* B20 CoSi (P213), at 4 GPa: rSCAN theoretical energy band gap 0.0 eV
* LiPt2Ge (Fm-3m): rev-vdW-DF2 density of electronic states g(E) within roughly 0.2 eV on either side of the Fermi level 0.587 states/eV per atom, mean Fermi velocity ⟨v<sub>F</sub>⟩ 5.340 10⁵ m/s
* rhombohedral ordered InP<sub>0.5</sub>As<sub>0.5</sub> (R3m), -1.2% (0001) biaxial strain: PBE+D3(BJ) theoretical energy band gap 0.0 eV
* Ta2TiMoO8 (tantalum titanium molybdenum oxide) (Imm2, No. 44): PBE magnetic moment 0.3 μ_B/atom
* Ta3Hf5Si8 (Pmm2): PET-OMat-S (machine-learned potential) ΔE<sub>f</sub> -0.4 eV per atom
* monoclinic NaCrP<sub>2</sub>S<sub>7</sub> (C2), +2.4% equibiaxial strain in (001), other strain components zero: PET-OMat-S (machine-learned potential) strain energy 5.726 meV/atom, mean in-plane stress (negative in compression) 1.445 GPa
* double perovskite Sr<sub>2</sub>ZnWO<sub>6</sub> (P2<sub>1</sub>/c), -0.75% axial strain in the [010] direction: HSE06@PBE theoretical direct gap E<sub>g</sub>,dir 5.112 eV
* cubic CdS (F-43m): PBEsol polycrystalline Poisson's ratio ν (Hill average) 0.369, polycrystalline longitudinal sound velocity 4.185 km s⁻¹, shear sound speed (polycrystalline) 1.905 km s⁻¹, Debye temperature Θ<sub>D</sub> from the average sound velocity 219.2 K [lab value: CdS (P63mc): Debye temperature 215 K (from elastic constants, low-temperature limit, T = 0); CdS (hexagonal, P63mc): Poisson's ratio 0.38 (293 K, polycrystal average from single-crystal data); CdS (hexagonal, point group 6mm, P63mc): transverse speed of sound 1800 m/s (single crystal, shear mode); CdS (wurtzite, P63mc): longitudinal speed of sound 4.24 km/s]
* trigonal niobium molybdenum nitride (NbMoN<sub>2</sub>) (P-3m1): SevenNet-l3i5 (machine-learned potential) lowest Γ-point phonon frequency excluding acoustic modes (imaginary reported as negative) 61.50 cm-1
* K2SbNbO6 (Fm-3m): PBE shear modulus (VRH average) 113.3 GPa, VRH Young's modulus 275.8 GPa, elastic stiffness c11 356.6 GPa, elastic stiffness c12 65.83 GPa, elastic stiffness c44 95.77 GPa, polycrystalline Poisson's ratio ν (Hill average) 0.218
* monoclinic PtNi<sub>3</sub>GeSi<sub>3</sub> (Pm), -1.5% axial strain in the [100] direction: PBEsol density of electronic states g(E) within roughly 0.2 eV on either side of the Fermi level 0.302 states/eV per atom, σ (uniaxial, tension positive) -2.929 GPa
* trigonal lanthanum yttrium oxide (LaYO<sub>3</sub>) (P-3m1), +3.6% equibiaxial strain in (0001), other strain components zero: LDA mean nearest-neighbour (NN) spacing 2.362 angstrom, shortest bond length from O to its first coordination sphere 2.240 angstrom, longest center-to-vertex distance in the O coordination polyhedron 2.911 angstrom